Calculated properties

## gallium mononitride, Ga-site Li next to Ga-site Ge, charge +1, spin 1, about C1 symmetry, nucleus: N with 3 Ga at 1.94 to 1.95 Å and 1 Li at 2.33 Å, with the most spin
r²SCAN on HSE06 geometries results
remark: in a test radical the isotropic part was over 25% off the all-electron value
isotropic ¹⁴N hyperfine coupling a: 22.9 MHz
axial ¹⁴N hyperfine coupling b (A∥ = a + 2b): 15.6 MHz

## aluminium nitride, Al-site Pt, charge +2, spin 1/2, about Cs symmetry, nucleus: N with 3 Al at 1.90 to 1.95 Å and 1 Pt at 1.97 Å, 1.97 Å from the atom with the most spin, mean of 2 alike
r²SCAN on HSE06 geometries results
remark: in a test radical the isotropic part was over 25% off the all-electron value
isotropic ¹⁴N hyperfine coupling a: 16.4 MHz
axial ¹⁴N hyperfine coupling b (A∥ = a + 2b): 10.6 MHz

## h-boron nitride in P6_3/mmc, antisite N on the B sublattice next to antisite N on the B sublattice, at the measured lattice, charge -1, spin 1/2, about C1 symmetry, nucleus: N with 2 N at 1.42 Å, part of the defect and with the most spin
DD-PBE0 on HSE06 geometries results
remark: a lower, rearranged state exists
isotropic ¹⁴N hyperfine coupling a: 50.0 MHz
axial ¹⁴N hyperfine coupling b (A∥ = a + 2b): 35.7 MHz
quadrupole coupling eQVzz/h of ¹⁴N: 5.03 MHz
net spin on the atom (in its Voronoi cell): 0.581 electrons